Computed values

rev-vdW-DF2//r²SCAN+rVV10 predicts that the reaction Ti(CF3COO)3* + CF3COOH(g) → Ti(CF3COO)4* + H* (on O) at a top Ti atom (originally bonded to 5 O) on bare rutile TiO2(110) (1.15 nm² cell) (remark: not checked against measurements; a state may be metastable; crowded by its periodic images; sensitive to the slab's thickness) has a reaction energy ΔE for taking up the ligand of -0.89 eV. DFT (r2SCAN) gives interstitial molecular O2 in amorphous indium gallium oxide (In:Ga = 3:1) (at a site beside a void where it rests at charge 0 as a triplet O2 molecule, with O bonded to In at 2.64 Å, and O bonded to In at 2.51 Å, In at 2.51 Å) (remark: a learned potential made the glass; not checked against measurements, and a related check on crystals missed; one site in one model; includes a lasting rearrangement of the glass) an E_CBM - E(0/2-) of 0.59 eV, an E_CBM - E(0/-) of 0.95 eV and an E_CBM - E(-/2-) of 0.23 eV. r²SCAN+rVV10 predicts that an unsupported (010) thin film of polar orthorhombic HfO2 (space group Pmn21) with a thickness of 5 metal-atom layers (indexed on a 3.4 × 5.1 × 3.8 Å cell, bare) (remark: not checked against measurements) has a mean cation q_Bader (cation layer 1 from the higher-E_vac face) of 2.60 e, a mean cation q_Bader (cation layer 2 from the higher-E_vac face) of 2.65 e, a mean cation q_Bader (cation layer 3 from the higher-E_vac face) of 2.65 e, a mean cation q_Bader (cation layer 4 from the higher-E_vac face) of 2.64 e and a mean cation q_Bader (cation layer 5 from the higher-E_vac face) of 2.55 e. scalar-relativistic Hartree-Fock gives an isolated neutral Mo–Cd atom pair (lowest electronic state found, classical scattering by the repulsive part of the potential, by centre-of-mass energy) (remark: not checked against measurements) a diffusion cross-section Q⁽¹⁾ at E = 100 eV of 5.26 Å², a diffusion cross-section Q⁽¹⁾ at E = 300 eV of 3.23 Å², a diffusion cross-section Q⁽¹⁾ at E = 1000 eV of 1.83 Å² and a diffusion cross-section Q⁽¹⁾ at E = 3000 eV of 0.997 Å².